With r2SCAN meta-GGA, we obtain for rhombohedral MgGeN$_{2}$ (R3m) (ε$_{biax}$ = +0.8% in the (0001) plane) a mean atomic volume of 12.1 Å³ per atom.